Calculated properties

* orthorhombic Hf2 O8 Ti1 Zr1 (Cmmm), (010) biaxial strain, ε = -2.4%: DFT (PBEsol) lowest optical phonon at the zone centre (negative if imaginary) 69.94 cm⁻¹, mean electronic relative permittivity 5.497, long-wavelength refractive index (mean over directions) 2.345
* SnPtSe4 (P-3m1), +0.5% uniaxial strain along [11-20]: PBE+D3(BJ) density of states within about 0.2 eV of the Fermi level 0.171 states/eV per atom, energy relative to the unstrained cell 0.179 meV/atom, uniaxial stress, positive in tension 0.464 GPa